Simulation summary

Crystal; System; Theory; Remark; Energy shift of the bands in cation layer 2 upon defect formation (E_F set to zero) [eV]
a shorted capacitor of polar (Pca21) Hf0.5Zr0.5O2 (001) between Mo(110) electrodes; 8 cation planes thick, ordered alloy, bcc Mo strained to fit the film, abrupt single-domain model, polarization counted from cubic fluorite, polarized from bottom to top, with one O moved from the film's outermost layer into the electrode at the bottom interface, one per 79 Å², neutral cell, planes counted from the interface that the polarization points away from; r2SCAN+rVV10; not checked against measurements; -0.04